Calculated properties

Calculations on Zn5S2SeTe2 [C2/m, no. 12] with PBEsol yield a lowest optical phonon at the zone centre (negative if imaginary) of -59.66 cm⁻¹. Calculations on In7N3Sb4 [R3, no. 146] with PBEsol yield a lowest optical phonon at the zone centre (negative if imaginary) of 39.46 cm⁻¹. Calculations on Ta5Pt [Cmmm] with HSE12s yield a lowest optical phonon at the zone centre (negative if imaginary) of 81.98 cm⁻¹. Calculations on VCu [Cmmm, no. 65] with PBEsol yield a lowest optical phonon at the zone centre (negative if imaginary) of -80.92 cm⁻¹. Calculations on HfSn2S3Se3 [P3m1, no. 156] with PET-OMAD-S+D3(BJ) (machine-learned potential) yield a lowest optical phonon at the zone centre (negative if imaginary) of 26.27 cm⁻¹. With r²SCAN, we obtain for LaCoGa5 [P4/mmm, no. 123] a lowest optical phonon at the zone centre (negative if imaginary) of 43.77 cm⁻¹. Calculations on Ir2InPb [P4/mmm, no. 123] with MACE-MPA-0 (machine-learned potential) yield a lowest optical phonon at the zone centre (negative if imaginary) of 49.43 cm⁻¹. With PET-OMat-S+D3(BJ) (machine-learned potential), we obtain for RbLiSnCl6 [P312] (+0.8% biaxial strain in the (0001) plane) a lowest optical phonon at the zone centre (negative if imaginary) of 44.69 cm⁻¹. Calculations on Sc3Co2Ga [P4/mmm, no. 123] ([001] axis strained uniaxially by -3.6%) with PBEsol yield a lowest optical phonon at the zone centre (negative if imaginary) of 95.12 cm⁻¹. Calculations on Ti2PtAl5 [Cmmm] with PBEsol yield a lowest optical phonon at the zone centre (negative if imaginary) of 101.8 cm⁻¹, an electron-phonon coupling constant λ of 0.188 and an electrons' mean free path at 300 K of 12.28 nm. With PET-OMAD-S (machine-learned potential), we obtain for TiAgCu4 [F-43m, no. 216] a lowest optical phonon at the zone centre (negative if imaginary) of 85.83 cm⁻¹. Calculations on V2MoCr [Fm-3m] (+1.5% uniaxial strain along [110], other dimensions held) with HSE06 yield a lowest optical phonon at the zone centre (negative if imaginary) of 235.9 cm⁻¹.